Simulation summary

r²SCAN gives monoclinic WPt2O5 (#6) a mass density of 9.77 g/cm^3, an E_hull (compound itself excluded from the hull) of 90 meV atom⁻¹, an E_coh per atom of 5.51 eV per atom and a total density of states (TDOS) at E_F of 0.33 per eV per atom. r²SCAN+rVV10 predicts that monoclinic SnPdFeGeS4 (#14) (spin polarization neglected) has a mass density of 5.63 g/cm^3 and an E_coh per atom of 4.08 eV per atom. r²SCAN predicts that monoclinic WB2O5 (#14) has a mass density of 7.40 g/cm^3, an E_hull (compound itself excluded from the hull) of 248 meV atom⁻¹ and an E_coh per atom of 6.42 eV per atom. r²SCAN predicts that tetragonal SnInNb (#129) has a mass density of 8.22 g/cm^3, an E_hull (compound itself excluded from the hull) of 116 meV atom⁻¹, an E_coh per atom of 4.05 eV per atom and a total density of states (TDOS) at E_F of 0.44 per eV per atom. r²SCAN predicts that cubic InLa3O6 (#206) has a mass density of 6.12 g/cm^3, an E_hull (compound itself excluded from the hull) of 104 meV atom⁻¹ and an E_coh per atom of 6.25 eV per atom. r²SCAN gives monoclinic MoZr2GaN5 (#14) a mass density of 6.32 g/cm^3, an E_hull (compound itself excluded from the hull) of 82 meV atom⁻¹ and an E_coh per atom of 6.01 eV per atom. r²SCAN predicts that trigonal Sn5ZnSr (#156) has a mass density of 5.49 g/cm^3, an E_hull (compound itself excluded from the hull) of 12 meV atom⁻¹, an E_coh per atom of 3.06 eV per atom and a total density of states (TDOS) at E_F of 0.07 per eV per atom. r²SCAN gives triclinic Sn5AuGe (#1) (spin polarization neglected) a mass density of 6.85 g/cm^3, an E_coh per atom of 3.38 eV per atom and a total density of states (TDOS) at E_F of 0.158 per eV per atom. r²SCAN predicts that ErCrCoSi2 (P4/mmm) has a mass density of 7.25 g/cm^3, an E_hull (compound itself excluded from the hull) of 8 meV atom⁻¹ and a total density of states (TDOS) at E_F of 0.38 per eV per atom. r²SCAN predicts that hexagonal Nb2Cu3O6 (#191) (spin polarization neglected) has a mass density of 4.86 g/cm^3, an E_coh per atom of 5.62 eV per atom and a total density of states (TDOS) at E_F of 0.22 per eV per atom. r²SCAN+rVV10 predicts that hexagonal Sb4As2Te3 (#187) has a mass density of 5.90 g/cm^3, an E_hull (compound itself excluded from the hull) of 79 meV atom⁻¹, an E_coh per atom of 2.75 eV per atom and a total density of states (TDOS) at E_F of 0.09 per eV per atom. r²SCAN+rVV10 predicts that h-MgO (P63/mmc) has a mass density of 3.06 g/cm^3 and an E_coh per atom of 5.28 eV per atom. Measurements on MgO (Fm-3m) find a density of 3.58 g/cm³ (Irtran 5) and a cohesive energy of 1000 kJ/mol (not a direct heat of vaporisation). r²SCAN+rVV10 gives orthorhombic ScAsSe3 (#62) (spin polarization neglected) a mass density of 4.70 g/cm^3 and an E_coh per atom of 4.09 eV per atom. r²SCAN predicts that tetragonal CuMn3Po4 (#129) has a mass density of 7.17 g/cm^3, an E_hull (compound itself excluded from the hull) of 49 meV atom⁻¹, an E_coh per atom of 3.02 eV per atom and a total density of states (TDOS) at E_F of 0.22 per eV per atom. r²SCAN+rVV10 gives triclinic InSbSiSe5 (#2) a mass density of 4.95 g/cm^3, an E_hull (compound itself excluded from the hull) of 37 meV atom⁻¹ and an E_coh per atom of 3.43 eV per atom. r²SCAN gives B2 BePd (#221) a mass density of 8.62 g/cm^3, an E_hull (compound itself excluded from the hull) of -42 meV atom⁻¹, an E_coh per atom of 4.53 eV per atom and a total density of states (TDOS) at E_F of 0.46 per eV per atom. Measurements on it find a density of 8.54 g/cm³ (X-ray density). r²SCAN predicts that monoclinic NiMn5Si6 (#4) has a mass density of 5.99 g/cm^3, an E_hull (compound itself excluded from the hull) of 22 meV atom⁻¹, an E_coh per atom of 4.40 eV per atom and a total density of states (TDOS) at E_F of 0.30 per eV per atom. r²SCAN+rVV10 predicts that Y3CuAs2O2 (Amm2) has a mass density of 5.83 g/cm^3, an E_hull (compound itself excluded from the hull) of 115 meV atom⁻¹, an E_coh per atom of 5.91 eV per atom and a total density of states (TDOS) at E_F of 0.14 per eV per atom. r²SCAN+rVV10 gives rhombohedral CoCuSe2 (#160) a mass density of 5.78 g/cm^3, an E_coh per atom of 3.85 eV per atom and a total density of states (TDOS) at E_F of 0.638 per eV per atom. r²SCAN+rVV10 gives monoclinic PtCuAgS2 (#14) a mass density of 7.89 g/cm^3, an E_hull (compound itself excluded from the hull) of 177 meV atom⁻¹ and an E_coh per atom of 4.06 eV per atom. r²SCAN predicts that hexagonal In2Mg2BaN4 (#194) has a mass density of 5.62 g/cm^3, an E_hull (compound itself excluded from the hull) of 180 meV atom⁻¹ and an E_coh per atom of 3.69 eV per atom. r²SCAN+rVV10 gives triclinic Ge3As2Se3 (#2) a mass density of 4.87 g/cm^3, an E_hull (compound itself excluded from the hull) of 12 meV atom⁻¹ and an E_coh per atom of 3.50 eV per atom. r²SCAN predicts that monoclinic WNb2O8 (#8) has a mass density of 5.37 g/cm^3, an E_hull (compound itself excluded from the hull) of 12 meV atom⁻¹ and an E_coh per atom of 6.63 eV per atom. r²SCAN gives orthorhombic Al3YO6 (#26) a mass density of 4.69 g/cm^3, an E_hull (compound itself excluded from the hull) of 188 meV atom⁻¹ and an E_coh per atom of 6.49 eV per atom. r²SCAN predicts that orthorhombic Fe4TbSi2 (#58) has a mass density of 7.30 g/cm^3, an E_hull (compound itself excluded from the hull) of 31 meV atom⁻¹ and a total density of states (TDOS) at E_F of 0.44 per eV per atom. r²SCAN+rVV10 predicts that orthorhombic VLa2Te4 (#55) has a mass density of 6.17 g/cm^3, an E_hull (compound itself excluded from the hull) of 87 meV atom⁻¹ and an E_coh per atom of 4.78 eV per atom. r²SCAN predicts that monoclinic Ti5Ge (#12) (spin polarization neglected) has a mass density of 5.12 g/cm^3, an E_coh per atom of 4.82 eV per atom and a total density of states (TDOS) at E_F of 0.95 per eV per atom. r²SCAN+U predicts that orthorhombic VO2 (#60) has a mass density of 4.70 g/cm^3 and a total density of states (TDOS) at E_F of 0.04 per eV per atom. Measurements on VO2 (P21/c) find a density of 4.65 g/cm³. r²SCAN predicts that monoclinic InZnGeN3 (#9) has a mass density of 6.45 g/cm^3, an E_hull (compound itself excluded from the hull) of 23 meV atom⁻¹ and an E_coh per atom of 3.92 eV per atom. PBEsol predicts that tetragonal CuVSi2 (#129) has a mass density of 5.72 g/cm^3 and a total density of states (TDOS) at E_F of 0.21 per eV per atom. r²SCAN+U predicts that tetragonal TiCrO4 (#82) has a mass density of 4.54 g/cm^3 and an E_hull (compound itself excluded from the hull) of 49 meV atom⁻¹. r²SCAN+rVV10 gives triclinic AgSiTe2 (#2) a mass density of 5.50 g/cm^3, an E_hull (compound itself excluded from the hull) of 7 meV atom⁻¹ and an E_coh per atom of 3.33 eV per atom.